| crystal | space group | system | method | specific surface energy [J m⁻²] |
|---|---|---|---|---|
| Na2Ba3Ca5B6N12 | P2/m | (10-1) surface | r²SCAN | 1.09 |
| Ca3Ga2Te2O12 | I-42d | (110) surface | r²SCAN | 1.41 |
| (331) LiMgCuAl surface | #216 | - | GGA-PBEsol | 1.10 |
| (31-2) W₃Ni₄Pd₄ surface | #12 | nonmagnetic calculation | r²SCAN | 2.33 |
| (01-12) Pd₈InB surface | #148 | - | r²SCAN | 1.60 |
| (10-2) AlTaMoO₆ surface | #14 | - | r2SCAN+rVV10 | 1.91 |
| Mn3Rh4PdAgIn3 | I-4m2 | (100) surface | r²SCAN | 1.58 |
| (111) Ba₂RuTaO₆ surface | #225 | - | r²SCAN | 1.51 |